NaSnP (P63mc), +3% biaxial strain in the (10-10) plane by PBE => electron effective mass 0.28 mₑ
trigonal magnesium mercury sulfide (MgHg$_2$S$_3$) (P3m1) by HSE06@PBE => calculated band gap 1.19 eV